With DFT (PBE), we obtain for a neutral In vacancy in Sn3In [Pm-3m] (32-atom cell) (remark: doubtful) a N(E) within ~0.4 eV of EF of 0.571 states/eV per atom. Calculations on Hf4Ti3IrSi8 [Pm, #6] with PET-OMat-S (machine-learned potential) yield a polycrystalline shear modulus in the Voigt-Reuss-Hill approximation of 75.47 GPa, a modulus of elasticity (Hill average) of 194.2 GPa, a Poisson's ratio (Voigt–Reuss–Hill average) of 0.286, a longitudinal acoustic velocity (polycrystalline average) of 5.505 km s⁻¹, a transverse acoustic velocity vT in polycrystalline form of 3.011 km s⁻¹ and a Debye temperature from elastic constants of 397.6 K. Calculations on the (001) surface of NaLuO2 [I41/amd] (5.0 Å film) with PBE0@PBE yield a calculated minimum direct energy gap of 5.087 eV. With PW91, we obtain for Mg2SnP2 [P-4m2, #115] a N(E) within ~0.4 eV of EF of 0.429 states/eV per atom. With DFT (PBEsol), we obtain for PtCoO2 [R-3m] (remark: doubtful) an average vF of 5.871 10⁵ m/s. Calculations on Mo3Al [Immm] with DFT-LDA (remark: doubtful: it includes the strain energy of another functional's geometry) yield a formation enthalpy of -0.07 eV per atom. With AM05, we obtain for the (311) surface of Sr [Im-3m] (9.4 Å film) a N(E) within ~0.2 eV of EF of 0.832 states/eV per atom. With PBEsol+D3(BJ), we obtain for the phenacite-type Ge3N4 (0001) surface (7.8 Å film) a VBM depth below vacuum of 5.78 eV. Calculations on VTaO4 [I41md] with DFT (PBEsol) yield a volume of 10.9 Å3/atom. With PET-OMat-S (machine-learned potential), we obtain for SnGe2 [Imm2, #44] a formation enthalpy of 0.03 eV per atom. With DFT (PBE), we obtain for HfZrN [Cmmm, #65] a N(E) within ~0.2 eV of EF of 0.462 states/eV per atom. Calculations on Sb on the S site (SbS) (site 4 of 4) in ZrSnS4 [P3m1, #156] (1 in 16) with PBE+D3(BJ) yield an a-axis lattice constant of 3.655 angstrom, a c lattice constant of 11.82 angstrom, an average of the 3 shortest interatomic distances from the doping site of 2.919 angstrom and a ΔV/V (per-atom volumes) of 1.936 %. Calculations on In2CS [R3m, #160] with DFT (PBEsol) (remark: without LO-TO splitting) yield a highest phonon wavenumber at q = 0 (without LO–TO splitting) of 531 1/cm. Calculations on a neutral Cd interstitial (Cd_i) in CaCd2As2 [P-3m1, #164] (30-atom cell) with DFT-LDA (remark: doubtful: a missing or small moment may come from starting with too little spin, or none) yield a total spin magnetic moment of the cell of 0.000 μ_B and a largest atomic spin magnetic moment of 0.000 μ_B. Calculations on Si3As4 [P-43m, #215] with HSE06 hybrid DFT yield a calculated largest eigenvalue gap in the neighborhood of the Fermi level of 0.790 eV and a calculated HOMO-LUMO energy gap ΔEHL of 0.790 eV. Calculations on the fluorite-type CoSi2 (110) surface (3.8 Å film) with rev-vdW-DF2 yield a work function φ of 5.02 eV. As measured, CoSi2 (Fm-3m) has a work function of 4.4 eV (approximate mid-value of reported values).